Computed values

When Ca4CdF10 (R-3m) is calculated with DFT (r2SCAN), the mean net atomic charge of Ca from Bader analysis is 1.69 e, the mean net atomic charge of Cd from Bader analysis is 1.53 e and the mean net atomic charge of F from Bader analysis is -0.83 e.

When Al4PtZn (I41/amd) is calculated with DFT (r2SCAN), the mean net atomic charge of Pt from Bader analysis is -4.29 e, the mean net atomic charge of Zn from Bader analysis is -2.47 e and the mean net atomic charge of Al from Bader analysis is 1.69 e.

We ran r2SCAN+U on TaV2O6 (Amm2) and found that its mean net atomic charge of Ta from Bader analysis is 3.04 e, its mean net atomic charge of V from Bader analysis is 2.12 e and its mean net atomic charge of O from Bader analysis is -1.21 e.

When TaRuGe (Ima2) is calculated with DFT (r2SCAN), the mean net atomic charge of Ta from Bader analysis is 1.30 e, the mean net atomic charge of Ru from Bader analysis is -0.69 e and the mean net atomic charge of Ge from Bader analysis is -0.60 e.

When Fe2Pd3Ag (P4/mmm) is calculated with DFT (r2SCAN), the mean net atomic charge of Fe from Bader analysis is 0.64 e, the mean net atomic charge of Pd from Bader analysis is -0.45 e and the mean net atomic charge of Ag from Bader analysis is 0.08 e.

When LuMnRbS3 (Cmcm) is calculated with r2SCAN+rVV10, the mean net atomic charge of Rb from Bader analysis is 0.83 e, the mean net atomic charge of Lu from Bader analysis is 1.97 e, the mean net atomic charge of Mn from Bader analysis is 1.11 e and the mean net atomic charge of S from Bader analysis is -1.30 e.

We ran DFT (r2SCAN) on antiferroelectric CNNa (Pmmn) and found that its mean net atomic charge of Na from Bader analysis is 0.89 e, its mean net atomic charge of C from Bader analysis is 0.71 e and its mean net atomic charge of N from Bader analysis is -1.60 e.

We ran DFT (r2SCAN) on Ga9La2Ru3 (Cmcm) and found that its mean net atomic charge of La from Bader analysis is 1.42 e, its mean net atomic charge of Ru from Bader analysis is -0.90 e and its mean net atomic charge of Ga from Bader analysis is -0.02 e.

When GdZnGa (P63/mmc) is calculated with DFT (r2SCAN), the mean net atomic charge of Gd from Bader analysis is 1.45 e, the mean net atomic charge of Zn from Bader analysis is -0.52 e and the mean net atomic charge of Ga from Bader analysis is -0.93 e.

We ran DFT (r2SCAN) on AuGd2 (Pnma) and found that its mean net atomic charge of Gd from Bader analysis is 1.24 e and its mean net atomic charge of Au from Bader analysis is -2.49 e.

When BaSi2P2 (P42mc) is calculated with DFT (r2SCAN), the mean net atomic charge of Ba from Bader analysis is 1.40 e, the mean net atomic charge of Si from Bader analysis is 0.99 e and the mean net atomic charge of P from Bader analysis is -1.69 e.

When MnNi6Rh (P4/mmm) is calculated with DFT (r2SCAN), the mean net atomic charge of Mn from Bader analysis is 0.68 e, the mean net atomic charge of Ni from Bader analysis is -0.06 e and the mean net atomic charge of Rh from Bader analysis is -0.30 e.

When PoRa3Se2 (P-3m1) is calculated with r2SCAN+rVV10, the mean net atomic charge of Ra from Bader analysis is 1.45 e, the mean net atomic charge of Po from Bader analysis is -1.39 e and the mean net atomic charge of Se from Bader analysis is -1.48 e.

We ran DFT (r2SCAN) on Y2Rh12Sb7 (P-3) and found that its mean net atomic charge of Y from Bader analysis is 1.80 e, its mean net atomic charge of Rh from Bader analysis is -0.51 e and its mean net atomic charge of Sb from Bader analysis is 0.36 e.

When Bi5Sn2Sr4 (P2/m) is calculated with r2SCAN+rVV10, the mean net atomic charge of Sr from Bader analysis is 1.38 e, the mean net atomic charge of Sn from Bader analysis is -0.84 e and the mean net atomic charge of Bi from Bader analysis is -0.77 e.

When Li3Pa3Se8V (R-3m) is calculated with DFT (r2SCAN), the mean net atomic charge of Li from Bader analysis is 0.91 e, the mean net atomic charge of Pa from Bader analysis is 1.99 e, the mean net atomic charge of V from Bader analysis is 1.26 e and the mean net atomic charge of Se from Bader analysis is -1.24 e.

We ran DFT (r2SCAN) on Au6CaPd5 (Cmmm) and found that its mean net atomic charge of Ca from Bader analysis is 1.38 e, its mean net atomic charge of Pd from Bader analysis is -0.01 e and its mean net atomic charge of Au from Bader analysis is -0.22 e.

We ran r2SCAN+rVV10 on La4SiTe3 (I4/mmm) and found that its mean net atomic charge of La from Bader analysis is 1.53 e, its mean net atomic charge of Si from Bader analysis is -1.90 e and its mean net atomic charge of Te from Bader analysis is -1.40 e.

When PtTe2 (Pnma) is calculated with r2SCAN+rVV10, the mean net atomic charge of Pt from Bader analysis is -0.46 e and the mean net atomic charge of Te from Bader analysis is 0.23 e.

We ran DFT (r2SCAN) on IrNi2Sc3Sn3 (P-62m) and found that its mean net atomic charge of Sc from Bader analysis is 1.55 e, its mean net atomic charge of Ni from Bader analysis is -1.16 e, its mean net atomic charge of Ir from Bader analysis is -1.61 e and its mean net atomic charge of Sn from Bader analysis is -0.25 e.

We ran r2SCAN+rVV10 on Ca2NpRb3S6 (C2/m) and found that its mean net atomic charge of Rb from Bader analysis is 0.80 e, its mean net atomic charge of Ca from Bader analysis is 1.52 e, its mean net atomic charge of Np from Bader analysis is 2.08 e and its mean net atomic charge of S from Bader analysis is -1.25 e.

We ran DFT (r2SCAN) on B4HfMg (Immm) and found that its mean net atomic charge of Mg from Bader analysis is 1.68 e, its mean net atomic charge of Hf from Bader analysis is 1.74 e and its mean net atomic charge of B from Bader analysis is -0.85 e.

We ran DFT (r2SCAN) on Ge2Ni5Y (Immm) and found that its mean net atomic charge of Y from Bader analysis is 1.73 e, its mean net atomic charge of Ni from Bader analysis is -0.26 e and its mean net atomic charge of Ge from Bader analysis is -0.23 e.

We ran DFT (r2SCAN) on PdRh5Y6 (Cmmm) and found that its mean net atomic charge of Y from Bader analysis is 1.62 e, its mean net atomic charge of Rh from Bader analysis is -1.65 e and its mean net atomic charge of Pd from Bader analysis is -1.45 e.

When CuGa3Ni4Y2 (P-4m2) is calculated with DFT (r2SCAN), the mean net atomic charge of Y from Bader analysis is 1.73 e, the mean net atomic charge of Ni from Bader analysis is -0.64 e, the mean net atomic charge of Cu from Bader analysis is -0.31 e and the mean net atomic charge of Ga from Bader analysis is -0.19 e.

When F4OV2 (C2/c) is calculated with r2SCAN+U, the mean net atomic charge of V from Bader analysis is 2.01 e, the mean net atomic charge of O from Bader analysis is -0.97 e and the mean net atomic charge of F from Bader analysis is -0.76 e.

We ran DFT (r2SCAN) on Be2Zr (P6/mmm) and found that its mean net atomic charge of Zr from Bader analysis is 1.34 e.

When double perovskite CoO6Sr2U is calculated with r2SCAN+U, the mean net atomic charge of Sr from Bader analysis is 1.63 e, the mean net atomic charge of Co from Bader analysis is 1.43 e, the mean net atomic charge of U from Bader analysis is 2.90 e and the mean net atomic charge of O from Bader analysis is -1.27 e.

When MgO9V4 (P4/n) is calculated with r2SCAN+U, the mean net atomic charge of Mg from Bader analysis is 1.80 e, the mean net atomic charge of V from Bader analysis is 2.11 e and the mean net atomic charge of O from Bader analysis is -1.14 e.

We ran DFT (r2SCAN) on As2Rh2Sr (P21/c) and found that its mean net atomic charge of Sr from Bader analysis is 1.45 e, its mean net atomic charge of Rh from Bader analysis is -0.38 e and its mean net atomic charge of As from Bader analysis is -0.35 e.

We ran DFT (r2SCAN) on V5Ga4 (P63/mcm) and found that its mean net atomic charge of V from Bader analysis is 0.72 e and its mean net atomic charge of Ga from Bader analysis is -0.90 e.

When MoTi2 (C2/m) is calculated with DFT (r2SCAN), the mean net atomic charge of Ti from Bader analysis is 0.82 e and the mean net atomic charge of Mo from Bader analysis is -1.64 e.